## the gas-phase addition CrO2Cl2 + CH3OH → CrO(CH3O)(OH)Cl2
ωB97M-V//ωB97X-D3(BJ) results
remark: not checked against measurements
enthalpy of reaction at 298 K: 51.7 kJ mol⁻¹
ΔG_rxn (100 °C, 1 bar): 112.4 kJ mol⁻¹
ΔG_rxn (200 °C, 1 bar): 128.8 kJ mol⁻¹
ΔG_rxn (300 °C, 1 bar): 145.0 kJ mol⁻¹
ΔG_rxn (400 °C, 1 bar): 161.0 kJ mol⁻¹